Within r2SCAN+rVV10 shifted to the HSE06 gap, C<sub>20</sub>H<sub>14</sub>Br<sub>2</sub>O<sub>2</sub> (P-1) is found to have an onset of direct absorption at 1 per μm of 3.97 eV, a calculated onset above band gap of 0.09 eV, an onset of direct absorption at 10 per μm of 4.12 eV, a direct absorption at 589 nm of 0.00 per μm and an efficiency of an ideal solar cell 0.5 μm thick by direct absorption of 0.0 %.
Sr<sub>6</sub>Bi<sub>2</sub>Ga<sub>12</sub>O<sub>27</sub> (R3) was studied in r2SCAN shifted to the HSE06 gap+SOC, where its onset of direct absorption at 1 per μm equals 4.41 eV, its calculated onset above band gap equals 0.24 eV, its onset of direct absorption at 10 per μm equals 4.81 eV, its direct absorption at 589 nm equals 0.00 per μm and its efficiency of an ideal solar cell 0.5 μm thick by direct absorption equals 0.0 %.